First-principles data

crystal	space group	system	functional	remark	result
disilicon dinitride oxide	No. 36	(F_O–O_N) defect complex, charge +1, spin 1/2, about C1 symmetry, nucleus: N with 3 Si at 1.71 to 1.74 Å, 1.71 Å from the atom with the most spin	r2SCAN on HSE06 geometries	this charge is never the stable one; in a test radical the isotropic part was over 25% off the all-electron value	isotropic part of the nitrogen-14 hyperfine tensor 23.1 MHz; ¹⁴N anisotropic hyperfine constant b (A∥ = a + 2b) 2.30 MHz
baddeleyite-type hafnium oxide	-	(Ba_Hf–F_O) defect complex, charge 0, spin 1/2, on the O site with 3 Hf at a mean 2.08 Å, about C1 symmetry, nucleus: Hf with 7 O at 1.98 to 2.36 Å, 2.27 Å from the atom with the most spin	r2SCAN on HSE06 geometries	this charge is never the stable one; the isotropic part lacks core polarization	A_iso(¹⁷⁷Hf) -19.1 MHz; ¹⁷⁷Hf dipolar HFC A_dip (A∥ = A_iso + 2A_dip) -0.58 MHz
intermediate of the gas-phase ligand exchange Zr(N(CH3)2)4 + BH3 → ZrH(N(CH3)2)3 + BH2N(CH3)2	-	spin singlet, original and newly formed bonds coexisting	ωB97X-D3(BJ)	-	entropy minus the summed entropies of the isolated reactants, all at 1 bar and 298 K -179.3 J/(mol K); Zr–B bond length (additional bond between the reactants) 2.45 Å; Mayer bond order of the additional Zr–B bond between the two reactants 0.27; Zr–H bond length (additional bond between the reactants) 2.29 Å; Mayer bond order of the additional Zr–H bond between the two reactants 0.13; sum of Hirshfeld charges on the atoms of the first reactant 0.23 e
tantalum	No. 229	gold replacing tantalum at the pure edge (1/2)⟨111⟩ dislocation, b = 1/2⟨111⟩, line direction ⟨112⟩, slip plane (110), defect spacing of 8.0 Å along the line	r2SCAN on PBEsol geometries	this method missed its lab check	binding energy to the dislocation (positive = attractive) 0.15 eV
dissociation of adsorbed CH3OH into adsorbed CH2OH and H on Cl-precovered Ru(0001) (5.9 Cl atoms per nm²)	-	supercell area of 1.02 nm²	RPBE//rev-vdW-DF2	-	ETS − EIS, with the adsorbed reactant as initial state 1.10 eV; reverse activation energy relative to the separately adsorbed products 0.63 eV; change in transition-state energy from the clean surface, with both energies relative to the gas 0.19 eV
reaction dmap* → CH3N(CH3)CH2C(CH3)O* + H* on Al/Ni-terminated NiAl(110) precovered with 6.4 O per nm²	-	0.94 nm² cell, dmap: 1-dimethylamino-2-propoxide	harmonic transition-state theory on r2SCAN+rVV10//rev-vdW-DF2	the same calculation in rev-vdW-DF2 missed its lab check on clean surfaces' barriers; the surface itself rearranges; the layer rearranges into a higher form than its reference, and a lower one may exist; the barrier may be too high, as the path starts above the reactants' lowest state; the search may have missed a lower arrangement of the layer	common logarithm of the rate constant of the back reaction in s⁻¹ per site, at 300 °C and unit coverages 7.1
monoclinic zirconia	No. 14	(Ti_Zr–O_i) defect complex, charge +1, spin 1/2, about C1 symmetry, nucleus: Ti with 7 O at 1.87 to 2.35 Å, part of the defect, 2.98 Å from the atom with the most spin	PBEsol on HSE06 geometries	-	spin density integrated over the atom's Voronoi cell -0.005 electrons
the aqueous half-reaction [VO2F2(OH)]²⁻ + H⁺ + e⁻ ⇌ [VOF2(OH)2]²⁻	-	-	LC-ωPBE-D3(BJ)/SMD//B3LYP-D4 with no outer waters	the same calculation in ωB97M-V/SMD missed its lab check; the method's mean absolute error on like measurements is 0.44 V	standard electrode potential vs SHE 0.90 V
ordered Hf0.5Zr0.5O2	No. 7	(C_O–La_Zr) defect complex, polar orthorhombic phase, Hf and Zr in alternate (001) planes, charge +1, at a 4-fold site of O, C1 symmetry, local vibrational mode: the only one	HSE06 at r2SCAN's lattice	its lab check passed, but had no case like this; the structure may be metastable in r2SCAN	wave number within the harmonic approximation 911 cm⁻¹
amorphous multicomponent oxide with In, Ga and Zn cations in a mole ratio of 2:3:1	-	O atom (bonded to 1 In and 2 Ga; 2.92 Å from the defect) at an O vacancy holding two H (charge +2; as one H on metal and a hydroxyl; the missing O was bonded to 1 In and 2 Ga; nearest metals Ga at 1.8 Å, In at 2.2 Å, Ga at 2.5 Å, Ga at 3.4 Å and Ga at 3.8 Å)	LAK on r2SCAN geometries	such values missed their lab check; a learned potential made the glass	electric quadrupole coupling constant C_Q of the O-17 nucleus 5.57 MHz
Mg_3 on clean GaN(10-10)	-	lowest-energy isomer identified, without surface reaction	r2SCAN+rVV10	this method missed its lab check	energy per atom relative to the bulk metal -0.10 eV; E_bind per atom, free-atom reference (positive = stable) 1.91 eV
SiO2(101) (α-cristobalite, 4.9 single silanols/nm²)	-	band of the Si-O stretch of OH bonded to Hf and Si (one mode per cell) at the reacting site before the step O-HfCl3* + NH3 → O-HfCl2(NH2)* + HCl (earlier: HfCl4 binds at O-H and loses Cl as HCl), 1.6 nm² surface cell	DFT (PBEsol)	-	avg. bond length (stretching bonds) 1.685 Å
ruthenium aluminide	No. 221	anti-site disordering, chemical long-range order 0.51 (1 ordered, 0 random), spin-polarized from a ferromagnetic start	DFT (PBEsol)	relaxed without spin	typical Al–Al nearest-neighbor distance 2.64 Å; typical shortest Al–Ru distance for each Al atom 2.51 Å; typical Ru–Ru nearest-neighbor distance 2.62 Å
CoCl2(10-14) with one added CoCl2 unit	-	reaction Co(THF)2* + 2 Cl* → CoCl2(THF)2(g) at the added Co atom (originally bonded to 4 Cl), 1.49 nm² cell	rev-vdW-DF2//r2SCAN+rVV10	not checked against measurements; its electronic state is in doubt	ΔE_des of the etch product 1.47 eV
germanium	-	(C_Ge–F_i) defect complex, at the measured lattice, charge -1, C2v symmetry, local vibrational mode: the 2nd highest of 3	HSE06 hybrid DFT	the cell may be too small	harmonic vibrational frequency (64-site supercell, single k-point) 562 cm⁻¹
single Si vacancy at the Si-terminated C11b-MoSi2(112) surface	-	surface reconstructed within the as-cleaved cell, lowest-energy structure found	r2SCAN meta-GGA	not checked against measurements; may depend on the cell's size; this form of the face wouldn't be stable in equilibrium; may not be converged with the cell's size	effective formation energy at 300 °C relative to the stoichiometric bulk crystal 0.90 eV